| crystal | system | method | remark | result |
|---|---|---|---|---|
| the gas-phase reaction MoCl5(NCMe) → MoCl5 + MeCN | NCMe: acetonitrile | a collision-limit estimate on ωB97M-V//PBE0-D3(BJ) | not checked against measurements | maximum possible log10 k∞ at 200 °C, k∞ in s⁻¹ 11.4; maximum possible log10 k∞ at 300 °C, k∞ in s⁻¹ 12.5 |
| gas-phase reaction Ir(hfac)(C2H4)2 → Ir(C2H4)2 + hfac | hfac: hexafluoroacetylacetonato | a collision-limit estimate on ωB97M(2)//PBE0-D3(BJ) | not checked against measurements | maximum possible log10 k∞ at 200 °C, k∞ in s⁻¹ -24.6; maximum possible log10 k∞ at 300 °C, k∞ in s⁻¹ -16.5; maximum possible log10 k∞ at 400 °C, k∞ in s⁻¹ -10.8 |